Calculations on RuSeTe(001) (P213) (12.3 Å film) with HISS yield a computed Eg of 1.81 eV.

With r2SCAN, we obtain for the neutral Te vacancy (V_Te) (site 3 of 4) in CuGa5Te8 (C2) (42-atom cell, from the pure elements) a formation energy of 1.99 eV.

Calculations on Pd5Zn4Al (P4/mmm) with r²SCAN+SOC yield a DOS within ~0.2 eV of EF of 0.314 states/eV per atom.

With r²SCAN+D3(BJ), we obtain for a neutral Ca vacancy in Ca2HgBr6 (C2/m) (27-atom cell) a mean outward relaxation of the nearest neighbours around the defect of 0.083 Å and a largest atomic shift in the host crystal of 0.789 Å.

With r²SCAN+D3(BJ), we obtain for HgIrCl6 (C2) a formation energy of -0.69 eV per atom.

Calculations on a Mo dopant on a Sn site (Mo_Sn) in CdSnP2 chalcopyrite (1 in 8) with r2SCAN yield a total spin moment ms of the cell of 2 Bohr magnetons and a largest local spin magnetic moment μ_spin of 1.220 Bohr magnetons.

With r2SCAN, we obtain for ZrAu3 (Pmmn) a DOS within ~0.4 eV of EF of 0.439 states/eV per atom.

With HSE06, we obtain for the neutral Se vacancy (V_Se) in Cd6SSe2Te3 (C222) (24-atom cell) a computed largest energy gap near the Fermi level of 1.530 eV and a computed HOMO-LUMO gap of 1.530 eV.